{"compound": "α-cristobalite SiO2(101) with 2.4 OSiMe3 and 2.4 OH per nm²", "system": "band of the rock of CH3 bonded to Si (mixed with the antisymmetric Si-C stretch of CH3 bonded to Si; motion of the slab's own bonds; the 2nd highest in wavenumber of 3 such; 6 modes per cell) at the reacting site after the step O-H* + SiMe3(NMe2) → O-SiMe3* + HNMe2, 1.6 nm² cell", "method": "r²SCAN+rVV10", "remark": "one of several forms of this termination; the product may have lower forms; less sure, as it couples to atoms that were held", "relative contribution of the named vibration to the band [%]": 73}
{"compound": "Mo(110) (clean)", "system": "band of the up-and-down vibration of H bonded to three Mo (mixed with the in-plane vibration of H bonded to three Mo; the lower in wavenumber of 2 such; one mode per cell) at the reacting site after the step SiH3* → SiH2* + H* (earlier: SiH4 dissociates at its bond to H), cell covering 1.1 square nanometres", "method": "r²SCAN+rVV10", "remark": "the product may have lower forms", "relative contribution of the named vibration to the band [%]": 78}
{"compound": "β-Si₃N₄(0001) surface terminated with 6.0 NH₂ and 6.0 NH per nm²", "system": "band of the Hf-N stretch of NH2 bonded to Hf (one mode per cell) at the reacting site after the step N-Hf(NH2)(NMe2)2* + NH3 → N-Hf(NH2)2(NMe2)* + HNMe2 (earlier: Hf(NMe2)4 binds at N-H and loses NMe2 as HNMe2, then NH3 replaces the grafted group's NMe2 with NH2, releasing HNMe2), cell covering 1.5 square nanometres", "method": "r²SCAN+rVV10", "remark": "the product may have lower forms; less sure, as it couples to atoms that were held", "relative contribution of the named vibration to the band [%]": 67}